{"compound": "InZr3F15", "space_group": "R-3c", "system": "at 300 K", "method": "r²SCAN", "50% thermal conductivity accumulation frequency [1/cm]": 77, "90% thermal conductivity accumulation frequency [1/cm]": 239}